Calculated properties

| Compound | Case | Functional | Remark | Result |
|---|---|---|---|---|
| amorphous indium zinc oxide with an atomic In:Zn ratio of 1:1 | O atom (neighbours In at 2.07 Å (which has 4 O), In at 2.08 Å (5 O), In at 2.14 Å (6 O), In at 2.43 Å (6 O); 2.52 Å from the defect) at an O vacancy holding two H (charge 0; as two H on metals; the missing O was bonded to 2 In and 2 Zn; nearest metals Zn at 2.0 Å, In at 2.1 Å, Zn at 2.5 Å, In at 2.7 Å and In at 3.4 Å) | HSE06 ΔSCF on r²SCAN geometries | not checked against measurements; a learned potential made the glass; the structure isn't a minimum in HSE06 | O 1s binding energy relative to the average for oxygen in the defect-free film -0.18 eV |
| baddeleyite (ZrO2) | Ta–vacancy complex (Ta_Zr–V_O), charge -3, on the O site with 3 Zr at 2.05 to 2.16 Å, atom: O with 3 Zr at 2.07 to 2.29 Å and 1 Ta at 2.15 Å, 2.1 Å from the defect | PBEsol ΔSCF on r²SCAN geometries | such values missed their lab check | O 1s XPS chemical shift vs. the equivalent site in the defect-free crystal -0.56 eV; ΔEB(O 1s) relative to the perfect-crystal O site average -0.34 eV |
| all-amorphous HfO2-on-InGaZnO4 stack | O atom (bonded to 2 Zn at 1.87 to 1.96 Å and 1 In at 2.07 Å; 1.7 Å from the defect's centre; at the interface) at interstitial H (charge +1; 1.7 Å into the amorphous HfO2 from the interface) in a stack | HSE06 ΔSCF | atoms' shifts narrowly missed their lab check; one small model of the interface | core-level O 1s binding-energy shift (relative to the mean line inside the atom's own layer without the defect) 0.31 eV |
| amorphous In-Ga-Zn-O (In:Ga:Zn = 2:1:2) | O atom (neighbours Ga at 1.90 Å (which has 4 O), Zn at 2.02 Å (4 O), In at 2.13 Å (5 O), In at 2.32 Å (5 O); 1.67 Å from the defect) at an O vacancy (charge +2; the missing O was bonded to 2 In, 1 Ga and 1 Zn; nearest metals Ga at 1.6 Å, Zn at 2.1 Å, In at 2.6 Å, In at 2.8 Å and Zn at 3.4 Å) | HSE06 ΔSCF on r²SCAN geometries | not checked against measurements; a learned potential made the glass; without the cell's charged background, about 0.2 eV higher per unit of positive charge | O 1s binding energy relative to the average for oxygen in the defect-free film 0.48 eV |
| amorphous HfO2 between TaN(001) electrodes with 4.8 more O per nm² | O atom (bonded to 1 Hf at 1.98 Å and 3 Ta at 2.06 to 2.49 Å; 1.1 Å from the defect's centre; 1.2 Å outside the electrode's outer plane) at an N vacancy (0.3 Å outside the electrode's outer plane) in a stack | PBEsol ΔSCF on r²SCAN geometries | atoms' shifts narrowly missed their lab check; one small model of the interface; the stack has a lower, rebuilt form; includes a wider rearrangement of the stack; atoms move off their sites | O 1s binding energy shift with respect to the same atom without the defect 0.88 eV; ΔEB^initial(O 1s) vs. the same atom without the defect 1.21 eV; final-state contribution to the O 1s core-level shift relative to the same atom without the defect -0.33 eV |
| amorphous gallium zinc oxide with an atomic Ga:Zn ratio of 5:1 | O atom (neighbours Ga at 1.85 Å (which has 4 O), Ga at 1.89 Å (5 O), Ga at 2.06 Å (6 O)), no defects, quench #6 | LAK ΔSCF on r²SCAN geometries | not checked against measurements; a learned potential made the glass | O 1s binding energy relative to the average for oxygen in the defect-free film -0.43 eV |
| amorphous indium zinc oxide with an atomic In:Zn ratio of 1:5 | O atom (neighbours Zn at 1.89 Å (which has 4 O), Zn at 1.94 Å (4 O), Zn at 1.96 Å (3 O), Zn at 2.04 Å (5 O); 2.79 Å from the defect) at interstitial H (charge -1; as H on metal; nearest metals Zn at 1.7 Å, Zn at 1.7 Å, Zn at 2.9 Å, Zn at 3.1 Å and Zn at 3.2 Å) | LAK ΔSCF on r²SCAN geometries | not checked against measurements; a learned potential made the glass; usually not the lowest form at this charge; without the cell's charged background, about 0.2 eV higher per unit of positive charge | O 1s binding energy relative to the average for oxygen in the defect-free film -0.32 eV |
| A-La2O3 | Hf–vacancy complex (Hf_La–V_La), charge 0, on the O site with 4 La at 2.37 to 2.45 Å, atom: O with 1 O at 1.49 Å, 1 Hf at 2.23 Å and 2 La at 2.50 to 2.58 Å, part of the defect | r²SCAN ΔSCF | such values missed their lab check | ΔEB(O 1s) relative to the perfect-crystal O site average 3.13 eV; initial-state contribution to the O 1s core-level shift relative to the average over O sites in the perfect crystal 2.71 eV; final-state contribution to the O 1s core-level shift relative to the average over O sites in the perfect crystal 0.42 eV |
| NH2-, OH- and NH-terminated amorphous Si2N2O (1.7, 3.4 and 3.4 per nm², respectively) | O atom (bonded to C, and to Si of the surface; accepting an H bond from O) of intact adsorbed MeCHO, adsorbate coverage of 0.85 per nm² | HSE06 ΔSCF on r²SCAN+rVV10 geometries | not checked against measurements; one small patch, and a learned potential made the glass; the surface is metastable, as it has a lower form; at best metastable, as a reacted form is lower | core-level O 1s binding-energy shift (relative to O bonded to C in gaseous MeCHO) -1.45 eV |
| m-HfO2(001) on a-SiO2 | O atom (bonded to 2 Hf at 1.95 to 1.97 Å with an angle of 112°; 4.5 Å from the defect's centre; 0.3 Å into the monoclinic HfO2 from the interface) at interstitial H (charge -1; 4.1 Å into the amorphous SiO2 from the interface) in a stack | r²SCAN ΔSCF on HSE06 geometries | atoms' shifts narrowly missed their lab check; one small model of the interface | ΔEB(O 1s) relative to the average inside defect-free monoclinic HfO2 -1.40 eV |
| amorphous In-Ga-Zn-O (In:Ga:Zn = 3:1:1) | O atom (of a hydroxyl; neighbours In at 2.10 Å (which has 6 O), In at 2.11 Å (5 O), In at 2.25 Å (6 O); H at 0.991 Å; 0.99 Å from the defect) at interstitial H (charge +1; as a hydroxyl; nearest metals In at 2.3 Å, In at 2.6 Å, In at 2.7 Å, In at 2.9 Å and In at 3.3 Å) | r²SCAN ΔSCF | a learned potential made the glass; includes a lasting rearrangement of the glass; without the cell's charged background, about 0.2 eV higher per unit of positive charge | O 1s binding energy relative to the average for oxygen in the defect-free film 1.34 eV |
| all-amorphous Al2O3-on-In3GaZn2O8 stack | O atom (bonded to 3 Al at 1.77 to 1.88 Å; 2.4 Å from the defect's centre; 2.7 Å into the amorphous Al2O3 from the interface) at an O vacancy (charge +2; 3.3 Å into the amorphous Al2O3 from the interface) in a stack | PBEsol ΔSCF on HSE06 geometries | atoms' shifts narrowly missed their lab check; one small model of the interface; includes a wider rearrangement of the stack | O 1s binding energy shift with respect to the same atom without the defect 0.92 eV; ΔEB^initial(O 1s) vs. the same atom without the defect 1.00 eV; final-state contribution to the O 1s core-level shift relative to the same atom without the defect -0.08 eV |
| amorphous Al2O3 on monolayer MoS2 | O atom (bonded to 2 Al at 1.72 to 1.74 Å with an angle of 119°; 3.1 Å from the defect's centre; 1.6 Å into the amorphous Al2O3 from the interface) at an O dangling bond (backed by two Al) (charge -1; 1.1 Å into the amorphous Al2O3 from the interface) in a stack | HSE06 ΔSCF on HSE06+D3(BJ) geometries | atoms' shifts narrowly missed their lab check; one small model of the interface; includes a wider rearrangement of the stack | ΔBE(O 1s) vs. the interior mean of defect-free amorphous Al2O3 -2.02 eV |
| Ga2O3 with an amorphous structure | O atom (neighbours Ga at 1.86 Å (which has 4 O), Ga at 1.92 Å (5 O), Ga at 1.98 Å (6 O)), no defects, quench #8 | HSE06 ΔSCF on r²SCAN geometries | not checked against measurements; a learned potential made the glass | O 1s binding energy relative to the average for oxygen in the defect-free film -0.90 eV |
| amorphous gallium zinc oxide with an atomic Ga:Zn ratio of 1:2 | O atom (neighbours Ga at 1.87 Å (which has 4 O), Ga at 1.91 Å (4 O), Ga at 2.01 Å (5 O), Zn at 2.37 Å (4 O); 2.94 Å from the defect) at an O vacancy (charge 0; the missing O was bonded to 1 Ga and 2 Zn; nearest metals Ga at 1.5 Å, Zn at 1.5 Å, Zn at 1.9 Å, Ga at 3.0 Å and Zn at 3.3 Å) | LAK ΔSCF on r²SCAN geometries | not checked against measurements; a learned potential made the glass | O 1s binding energy relative to the average for oxygen in the defect-free film 0.66 eV |
| amorphous In-Ga-Zn-O (In:Ga:Zn = 4:1:1) | O atom (of a hydroxyl; neighbours In at 2.04 Å (which has 6 O), In at 2.10 Å (6 O); H at 1.025 Å; 1.02 Å from the defect) at interstitial H (charge -1; as a hydroxyl; nearest metals Zn at 2.5 Å, In at 2.5 Å, In at 2.7 Å, In at 2.8 Å and In at 3.0 Å) | HSE06 ΔSCF on r²SCAN geometries | a learned potential made the glass; metals trap two of the electrons, and in HSE06 such forms are almost never as stable as charge +1; includes a lasting rearrangement of the glass; without the cell's charged background, about 0.2 eV higher per unit of positive charge | O 1s binding energy relative to the average for oxygen in the defect-free film 0.46 eV |